DFT results

At the r2SCAN level, Sr₂Ni₂AsP in No. 187 shows a G-modulus of 41.6 GPa, a Young modulus of 106 GPa, a Poisson's ratio σ of 0.28, a density of 5.33 g cm⁻³, a B of 77.6 GPa and a universal elastic anisotropy index of 0.13. According to r2SCAN+rVV10, C₂₆H₃₀N₄O₉ in No. 5 has an electron effective mass along the b axis of 5.5 m_e. At the r2SCAN+SOC level, K₂Ir(NH₃)Cl₅ in No. 62 shows a r2SCAN band gap with spin-orbit coupling of 2.15 eV. At the r2SCAN level, ScAu₆Zn₈ in No. 148 shows an absorption cross section per unit volume of a small sphere in water from 400 to 700 nm of 13 μm²/μm³ and an absorption cross section per unit volume of a small sphere in water from 700 to 1350 nm of 5.2 μm²/μm³.